Calculated properties

Task: estimate the r2SCAN + spin-orbit coupling result for K3Au5Tl (Imma) (r2SCAN-optimized geometry with lattice parameters a < c < b).
Answer: Sharvin conductance per unit area through the (111) plane 0.194 ×10¹⁵ S/m²

Task: estimate the DFT-PBEsol result for Sc3Rh5B2 (P4/mbm) (after r2SCAN structural relaxation).
Answer: Sharvin conductance per unit area through the (001) plane 0.578 ×10¹⁵ S/m², Sharvin conductance per unit area through the (100) plane 0.309 ×10¹⁵ S/m², Sharvin conductance per unit area through the (110) plane 0.286 ×10¹⁵ S/m², Sharvin conductance per unit area through the (101) plane 0.573 ×10¹⁵ S/m² and Sharvin conductance per unit area through the (111) plane 0.566 ×10¹⁵ S/m²

Task: estimate the DFT-PBEsol result for CaRu2P2 (I4/mmm) (after r2SCAN structural relaxation).
Answer: Sharvin conductance per unit area through the (001) plane 0.486 ×10¹⁵ S/m², Sharvin conductance per unit area through the (100) plane 0.380 ×10¹⁵ S/m², Sharvin conductance per unit area through the (110) plane 0.363 ×10¹⁵ S/m², Sharvin conductance per unit area through the (101) plane 0.392 ×10¹⁵ S/m² and Sharvin conductance per unit area through the (111) plane 0.372 ×10¹⁵ S/m²

Q: What does DFT-PBEsol give for SrAg2Si2 (I4/mmm) (after r2SCAN structural relaxation)?
A: The Sharvin conductance per unit area through the (001) plane is 0.544 ×10¹⁵ S/m², the Sharvin conductance per unit area through the (100) plane is 0.452 ×10¹⁵ S/m², the Sharvin conductance per unit area through the (110) plane is 0.451 ×10¹⁵ S/m², the Sharvin conductance per unit area through the (101) plane is 0.468 ×10¹⁵ S/m² and the Sharvin conductance per unit area through the (111) plane is 0.456 ×10¹⁵ S/m².

Task: estimate the LAK result for SrPtIn2 (Cmcm) (r2SCAN-optimized geometry with lattice parameters a < c < b).
Answer: Sharvin conductance per unit area through the (111) plane 0.403 ×10¹⁵ S/m²

Q: What does hybrid DFT (HSE06) give for NiPdP (P-62m) (r2SCAN structure)?
A: The Sharvin conductance per unit area through the (0001) plane is 0.522 ×10¹⁵ S/m², the Sharvin conductance per unit area through the (10-10) plane is 0.509 ×10¹⁵ S/m², the Sharvin conductance per unit area through the (11-20) plane is 0.525 ×10¹⁵ S/m² and the Sharvin conductance per unit area through the (10-11) plane is 0.527 ×10¹⁵ S/m².

Q: What does r2SCAN + spin-orbit coupling give for Zr5CSb3 (P63/mcm) (after r2SCAN structural relaxation)?
A: The Sharvin conductance per unit area through the (0001) plane is 0.337 ×10¹⁵ S/m², the Sharvin conductance per unit area through the (10-10) plane is 0.218 ×10¹⁵ S/m², the Sharvin conductance per unit area through the (11-20) plane is 0.222 ×10¹⁵ S/m² and the Sharvin conductance per unit area through the (10-11) plane is 0.302 ×10¹⁵ S/m².

Task: estimate the DFT-PBEsol result for LiTl (Pm-3m) (after r2SCAN structural relaxation).
Answer: Sharvin conductance per unit area through the (001) plane 0.789 ×10¹⁵ S/m², Sharvin conductance per unit area through the (110) plane 0.879 ×10¹⁵ S/m² and Sharvin conductance per unit area through the (111) plane 0.938 ×10¹⁵ S/m²

Task: estimate the r2SCAN + spin-orbit coupling result for ReCoB (Pnma) (r2SCAN structure, axes b < a < c).
Answer: Sharvin conductance per unit area through the (111) plane 0.563 ×10¹⁵ S/m²

Q: What does DFT (r2SCAN) give for CrB-type YGe (r²SCAN meta-GGA geometry, axes labelled b, a, c from longest to shortest)?
A: The Sharvin conductance per unit area through the (001) plane is 0.681 ×10¹⁵ S/m², the Sharvin conductance per unit area through the (100) plane is 0.173 ×10¹⁵ S/m², the Sharvin conductance per unit area through the (010) plane is 0.272 ×10¹⁵ S/m², the Sharvin conductance per unit area through the (110) plane is 0.196 ×10¹⁵ S/m², the Sharvin conductance per unit area through the (101) plane is 0.510 ×10¹⁵ S/m² and the Sharvin conductance per unit area through the (011) plane is 0.642 ×10¹⁵ S/m².

Task: estimate the RPBE result for LiPt (P-6m2) (remark: not checked against measurements).
Answer: Sharvin conductance per unit area through the (0001) plane 0.249 ×10¹⁵ S/m², Sharvin conductance per unit area through the (10-10) plane 0.882 ×10¹⁵ S/m², Sharvin conductance per unit area through the (11-20) plane 0.930 ×10¹⁵ S/m², Sharvin conductance per unit area through the (10-11) plane 0.792 ×10¹⁵ S/m² and orientation-averaged ballistic conductance per unit area 0.759 ×10¹⁵ S/m²

Task: estimate the LAK result for alpha-V3S (after r2SCAN structural relaxation).
Answer: Sharvin conductance per unit area through the (001) plane 0.434 ×10¹⁵ S/m², Sharvin conductance per unit area through the (100) plane 0.307 ×10¹⁵ S/m², Sharvin conductance per unit area through the (110) plane 0.306 ×10¹⁵ S/m², Sharvin conductance per unit area through the (101) plane 0.417 ×10¹⁵ S/m² and Sharvin conductance per unit area through the (111) plane 0.402 ×10¹⁵ S/m²

Q: What does LAK give for Li5Tl2 (R-3m) (after r2SCAN structural relaxation)?
A: The Sharvin conductance per unit area through the (0001) plane is 0.605 ×10¹⁵ S/m², the Sharvin conductance per unit area through the (10-10) plane is 0.598 ×10¹⁵ S/m², the Sharvin conductance per unit area through the (11-20) plane is 0.584 ×10¹⁵ S/m² and the Sharvin conductance per unit area through the (10-11) plane is 0.603 ×10¹⁵ S/m².

Task: estimate the hybrid DFT (HSE06) result for CaGe2 (P63mc) (r2SCAN structure).
Answer: Sharvin conductance per unit area through the (0001) plane 0.0571 ×10¹⁵ S/m², Sharvin conductance per unit area through the (10-10) plane 0.0665 ×10¹⁵ S/m², Sharvin conductance per unit area through the (11-20) plane 0.0661 ×10¹⁵ S/m² and Sharvin conductance per unit area through the (10-11) plane 0.0669 ×10¹⁵ S/m²

Task: estimate the DFT (r2SCAN) result for B2 PdCu (Pm-3m) (r2SCAN structure).
Answer: Sharvin conductance per unit area through the (001) plane 0.824 ×10¹⁵ S/m², Sharvin conductance per unit area through the (110) plane 0.721 ×10¹⁵ S/m² and Sharvin conductance per unit area through the (111) plane 0.758 ×10¹⁵ S/m²

Q: What does DFT (r2SCAN) give for lanthanum nickel carbide (Amm2) (crystal structure from r²SCAN, cell edges a, b, c in order of increasing length)?
A: The Sharvin conductance per unit area through the (111) plane is 0.485 ×10¹⁵ S/m².

Q: What does DFT (r2SCAN) give for CaIn2 (P63/mmc) (after r2SCAN structural relaxation)?
A: The Sharvin conductance per unit area through the (0001) plane is 0.0671 ×10¹⁵ S/m², the Sharvin conductance per unit area through the (10-10) plane is 0.112 ×10¹⁵ S/m², the Sharvin conductance per unit area through the (11-20) plane is 0.113 ×10¹⁵ S/m² and the Sharvin conductance per unit area through the (10-11) plane is 0.105 ×10¹⁵ S/m².

Q: What does DFT-PBEsol give for ScGe2 (Cmcm) (r2SCAN structure, axes c < a < b)?
A: The Sharvin conductance per unit area through the (001) plane is 0.715 ×10¹⁵ S/m², the Sharvin conductance per unit area through the (100) plane is 0.603 ×10¹⁵ S/m², the Sharvin conductance per unit area through the (010) plane is 0.443 ×10¹⁵ S/m², the Sharvin conductance per unit area through the (110) plane is 0.597 ×10¹⁵ S/m², the Sharvin conductance per unit area through the (101) plane is 0.640 ×10¹⁵ S/m² and the Sharvin conductance per unit area through the (011) plane is 0.709 ×10¹⁵ S/m².

Task: estimate the DFT-PBEsol result for Na2Tl (C2221) (r2SCAN-optimized geometry with lattice parameters a < c < b).
Answer: Sharvin conductance per unit area through the (111) plane 0.0663 ×10¹⁵ S/m²

Task: estimate the hybrid DFT (HSE06) result for L12 MgAg3 (Pm-3m) (remark: not checked against measurements).
Answer: Sharvin conductance per unit area through the (001) plane 0.825 ×10¹⁵ S/m², Sharvin conductance per unit area through the (110) plane 0.892 ×10¹⁵ S/m², Sharvin conductance per unit area through the (111) plane 0.874 ×10¹⁵ S/m² and orientation-averaged ballistic conductance per unit area 0.866 ×10¹⁵ S/m²

Q: What does r2SCAN + spin-orbit coupling give for PdSn (Pnma) (r2SCAN cell and atomic positions, with c > a > b)?
A: The Sharvin conductance per unit area through the (001) plane is 0.366 ×10¹⁵ S/m², the Sharvin conductance per unit area through the (100) plane is 0.449 ×10¹⁵ S/m², the Sharvin conductance per unit area through the (010) plane is 0.442 ×10¹⁵ S/m², the Sharvin conductance per unit area through the (110) plane is 0.468 ×10¹⁵ S/m², the Sharvin conductance per unit area through the (101) plane is 0.452 ×10¹⁵ S/m² and the Sharvin conductance per unit area through the (011) plane is 0.435 ×10¹⁵ S/m².

Task: estimate the DFT-PBEsol result for LuPtAl (Pnma) (r2SCAN cell and atomic positions, with c > a > b).
Answer: Sharvin conductance per unit area through the (111) plane 0.435 ×10¹⁵ S/m²

Task: estimate the RPBE result for Pt7Cu (Fm-3m) (remark: not checked against measurements).
Answer: Sharvin conductance per unit area through the (001) plane 1.47 ×10¹⁵ S/m², Sharvin conductance per unit area through the (110) plane 1.46 ×10¹⁵ S/m², Sharvin conductance per unit area through the (111) plane 1.38 ×10¹⁵ S/m² and orientation-averaged ballistic conductance per unit area 1.47 ×10¹⁵ S/m²

Q: What does DFT (r2SCAN) give for NbNiB2 (Pnma) (r2SCAN cell and atomic positions, with c > a > b)?
A: The Sharvin conductance per unit area through the (001) plane is 0.198 ×10¹⁵ S/m², the Sharvin conductance per unit area through the (100) plane is 0.435 ×10¹⁵ S/m², the Sharvin conductance per unit area through the (010) plane is 0.372 ×10¹⁵ S/m², the Sharvin conductance per unit area through the (110) plane is 0.358 ×10¹⁵ S/m², the Sharvin conductance per unit area through the (101) plane is 0.376 ×10¹⁵ S/m² and the Sharvin conductance per unit area through the (011) plane is 0.354 ×10¹⁵ S/m².

Task: estimate the hybrid DFT (HSE06) result for LaCu2Ge2 (I4/mmm) (after r2SCAN structural relaxation).
Answer: Sharvin conductance per unit area through the (001) plane 0.506 ×10¹⁵ S/m², Sharvin conductance per unit area through the (100) plane 0.458 ×10¹⁵ S/m², Sharvin conductance per unit area through the (110) plane 0.437 ×10¹⁵ S/m², Sharvin conductance per unit area through the (101) plane 0.473 ×10¹⁵ S/m² and Sharvin conductance per unit area through the (111) plane 0.450 ×10¹⁵ S/m²

Task: estimate the hybrid DFT (HSE06) result for Ni2TaAl (Fm-3m) (r2SCAN structure) (remark: the lattice has imaginary phonons at 295 K in one or more functionals).
Answer: Sharvin conductance per unit area through the (001) plane 0.530 ×10¹⁵ S/m², Sharvin conductance per unit area through the (110) plane 0.565 ×10¹⁵ S/m² and Sharvin conductance per unit area through the (111) plane 0.593 ×10¹⁵ S/m²

Q: What does DFT-PBEsol give for YPdGa2 (Cmcm) (r2SCAN-optimized geometry with lattice parameters a < c < b)?
A: The Sharvin conductance per unit area through the (001) plane is 0.444 ×10¹⁵ S/m², the Sharvin conductance per unit area through the (100) plane is 0.514 ×10¹⁵ S/m², the Sharvin conductance per unit area through the (010) plane is 0.436 ×10¹⁵ S/m², the Sharvin conductance per unit area through the (110) plane is 0.501 ×10¹⁵ S/m², the Sharvin conductance per unit area through the (101) plane is 0.501 ×10¹⁵ S/m² and the Sharvin conductance per unit area through the (011) plane is 0.471 ×10¹⁵ S/m².

Task: estimate the DFT (r2SCAN) result for La3Ru8B6 (Fmmm) (crystal structure from r²SCAN, cell edges a, b, c in order of increasing length).
Answer: Sharvin conductance per unit area through the (111) plane 0.543 ×10¹⁵ S/m²

Q: What does LAK give for YIr3B2 (P6/mmm) (after r2SCAN structural relaxation)?
A: The Sharvin conductance per unit area through the (0001) plane is 0.601 ×10¹⁵ S/m², the Sharvin conductance per unit area through the (10-10) plane is 0.342 ×10¹⁵ S/m², the Sharvin conductance per unit area through the (11-20) plane is 0.344 ×10¹⁵ S/m² and the Sharvin conductance per unit area through the (10-11) plane is 0.552 ×10¹⁵ S/m².

Task: estimate the hybrid DFT (HSE06) result for YNiSi (Pnma) (r2SCAN cell and atomic positions, with c > a > b).
Answer: Sharvin conductance per unit area through the (001) plane 0.385 ×10¹⁵ S/m², Sharvin conductance per unit area through the (100) plane 0.404 ×10¹⁵ S/m², Sharvin conductance per unit area through the (010) plane 0.626 ×10¹⁵ S/m², Sharvin conductance per unit area through the (110) plane 0.574 ×10¹⁵ S/m², Sharvin conductance per unit area through the (101) plane 0.396 ×10¹⁵ S/m² and Sharvin conductance per unit area through the (011) plane 0.589 ×10¹⁵ S/m²

Task: estimate the DFT (r2SCAN) result for Ba2BiSb2 (Immm) (crystal structure from r²SCAN, cell edges a, b, c in order of increasing length) (remark: without dispersion, so weakly bound layers or chains may lie too far apart).
Answer: Sharvin conductance per unit area through the (001) plane 0.0584 ×10¹⁵ S/m², Sharvin conductance per unit area through the (100) plane 0.211 ×10¹⁵ S/m², Sharvin conductance per unit area through the (010) plane 0.438 ×10¹⁵ S/m², Sharvin conductance per unit area through the (110) plane 0.307 ×10¹⁵ S/m², Sharvin conductance per unit area through the (101) plane 0.194 ×10¹⁵ S/m² and Sharvin conductance per unit area through the (011) plane 0.353 ×10¹⁵ S/m²

Task: estimate the LAK result for V3B4 (Immm) (remark: not checked against measurements).
Answer: Sharvin conductance per unit area through the (111) plane 0.798 ×10¹⁵ S/m² and orientation-averaged ballistic conductance per unit area 0.795 ×10¹⁵ S/m²